{"compound": "m-HfO2 (001) slab in vacuum (P21/c, 6 cation layers)", "system": "both in-plane lattice parameters strained by +1.5%, bare faces", "method": "LDA on r2SCAN+rVV10 geometries", "remark": "not checked against measurements", "E_surf (mean of both faces, relative to the equally strained crystal) [J/m²]": 2.00, "formation energy from unstrained monoclinic (P21/c) bulk [meV per cation]": 604.9, "energy of the equally strained parent crystal relative to the unstrained bulk monoclinic (P21/c) phase [meV per cation]": 39.7, "abs. face-to-face vacuum-level offset [eV]": 0.00}